compound & symmetry & case & functional & remark & result \\
\hline
monoclinic NiPd2IrGe2(010) & No. 11 & 3.8 Å thick layer & GGA-PBE & - & calculated energy band gap 0.00 eV \\
Zr3NbC4 & R-3m & (11-20) surface, 4.9 Å film & GGA-PBE & - & work function φ 3.55 eV \\
FeCoPd & Imm2 & neutral Fe-on-Co antisite, 27-atom cell & GGA-PBEsol & - & N(E) within ~0.4 eV of EF 1.065 states/eV per atom; spin polarization near EF -62.28 %; total spin moment ms of the cell 44.62 Bohr magnetons; max. atomic spin moment ms 2.794 Bohr magnetons \\
BiSb3Se3Te3 & Cm & sheet, 1 layer & r²SCAN & doubtful & electron affinity 4.57 eV \\
TaWMo2N4 & P2/m & neutral Mo vacancy (site 1 of 2), 32-atom cell, from the pure elements & PET-OMat-S (machine-learned potential) & - & energy of formation 0.63 eV \\
Pd6ZnPb & P4/mmm & - & GGA-PBEsol & - & N(E) within ~0.4 eV of EF 0.800 states/eV per atom \\
trigonal Zn3SSeTe & No. 156 & - & r2SCAN+rVV10 & - & calculated largest eigenvalue gap in the neighborhood of the Fermi level 0.739 eV; calculated E_gap (HOMO-LUMO) 0.739 eV \\
Sr2ZrTiO6 & I4/m & La substituting for Sr, 25% La & WC & - & calculated largest eigenvalue gap in the neighborhood of the Fermi level 3.006 eV; calculated E_gap (HOMO-LUMO) 0.000 eV \\